First-principles data

Crystal, Space group, System, Functional, Remark, Result
Mo₂BaO₆, P3̄1m, -, DFT-PBEsol, -, DOS near EF (about ±0.4 eV) 0.460 states/eV per atom; degree of spin polarisation around EF 51.30 %; largest on-site spin moment 0.871 μB
α2-AlTi₃, -, "Ge_Ti, 1 in 18", DFT-HSE06, -, theoretical HOMO-LUMO gap 0.159 eV
RbCsTe, P4/nmm, -, RS-DDH, -, theoretical maximum bandgap in the neighbourhood of the Fermi energy 3.612 eV; theoretical HOMO-LUMO gap 3.612 eV
VIn₂O₅, Cmcm, -, DFT (LDA), -, DOS near EF (about ±0.4 eV) 0.353 states/eV per atom; degree of spin polarisation around EF 96.43 %; largest on-site spin moment 1.032 μB
NiPdCoFe, P4mm, "(110)-oriented surface, 5.4 Å film", vdW-DF-C09, -, DOS near EF (about ±0.2 eV) 1.195 states/eV per atom; degree of spin polarisation around EF -75.30 %; largest on-site spin moment 3.125 μB
VNbLi₂Se₄, P6̄m2, "(112̄0)-oriented surface, 8.6 Å film", DFT-PBEsol, doubtful, mean nearest-neighbour distance 2.498 angstrom; vertical distance between the film's topmost and bottommost nuclei 7.294 angstrom; minimum atomic pair distance r_min 2.303 angstrom
Al₃CuCo, R3m, "(112̄0)-oriented surface, 8.2 Å film", DFT-PBEsol, -, surface formation energy 1.3 J m-2
CdHg5SeTe5, P1, -, DFT-HSE06, -, theoretical HOMO-LUMO gap 0.096 eV
rhombohedral MoB₂, -, "In_Mo, 12.5% In", r2SCAN+SOC, -, DOS near EF (about ±0.4 eV) 0.224 states/eV per atom
CdMg₂Se₃, Cc, "As_Se (site 3 of 3), 16.7% As", DFT-HSE06, -, theoretical HOMO-LUMO gap 0.867 eV
Mo₂V₅, -, "thin (100)-oriented layer, about 9 Å thick ({332} on the underlying cubic axes), with Ta for the outermost V", DFT-PBEsol, -, DOS near EF (about ±0.2 eV) 0.941 states/eV per atom
BeO, P63/m, -, DFT-HSE06, -, unit-cell parameter a 6.380 angstrom; c 2.742 angstrom
SnZn₅La₂, P2₁/m, "neutral Zn_Sn, 32-atom cell", OFR2, -, DOS near EF (about ±0.4 eV) 0.543 states/eV per atom
In2ZrBr6, R-3, -, TASK, doubtful, hole conductivity effective mass (directional harmonic mean) 1.162 mₑ
CuNiMg₄, P4/mcc, "Li_Mg, 12.5% Li", DFT (LDA), -, DOS near EF (about ±0.4 eV) 0.403 states/eV per atom
Cd₅S₃Se₂, C2, -, DFT-HSE06, -, theoretical maximum bandgap in the neighbourhood of the Fermi energy 1.814 eV; theoretical HOMO-LUMO gap 1.814 eV